Calculated properties

## TiPtAu in P4/nmm, (101) surface, 9.3 Å film
AM05 results
remark: doubtful: it includes the strain energy of another functional's geometry
surface energy: 2.48 J/m2

## TaPtAl in F-43m
r2SCAN results
longitudinal wave velocity of the polycrystalline aggregate: 5.027 km s⁻¹
aggregate shear-wave velocity V_S: 2.694 km s⁻¹
Debye temperature derived from elastic moduli: 339.8 K

## IrRh2Al3 in P4/mmm, neutral iridium-on-aluminum antisite defect (Ir_Al) (next to 8 Rh), 24-atom cell, from the pure elements
MACE-MPA-0 (machine-learned potential) results
E_f: 3.54 eV

## Mg2HgZn3Te6 in P3m1, neutral zinc-on-magnesium antisite defect (Zn_Mg) (site 2 of 2), 36-atom cell, from the pure elements
vdW-DF-cx results
remark: doubtful: it includes the strain energy of another functional's geometry
E_f: 1.19 eV

## ordered MoGe0.5Si1.5 in P4mm, (110)-oriented surface, 4.6 Å film
mBEEF results
work function φ: 4.37 eV

## Pb2RuBiO6 in P2_1/c, (001)-oriented surface, 16.6 Å film
r2SCAN+rVV10 results
remark: not the ground state
magnetic moment per atom: 0.30 μ_B/atom

## ZrNb2V3Ir2 in C2
PBEsol results
mean atomic volume: 15.4 Å3/atom

## Cu3Nb2O8 in P-1, (010)-oriented surface, 14.4 Å film
PBEsol+DMFT results
remark: not the ground state
highest long-lived on-site d-electron moment in the paramagnetic (PM) phase: 0.925 Bohr magnetons
maximum equal-time d-shell moment: 1.367 Bohr magnetons

## ScPdCu in Cmcm, (100) surface, 6.4 Å film
HSE06 results
near-Fermi-level density of states (DOS, window half-width ≈ 0.2 eV): 0.401 states/eV per atom

## ordered HgGeP1.5As0.5 in C2
PBEsol results
mean interatomic distance between mercury and its 4 nearest neighbouring atoms: 2.560 angstrom

## SrNi2F6 in P-31m, (11-20)-oriented surface, 10.4 Å film
PBEsol results
electron affinity (EA): 4.93 eV

## Mg2AuAg in Fm-3m, calcium substitutional on magnesium (Ca_Mg), 1 in 16
r2SCAN results
energy of substitution: 0.16 eV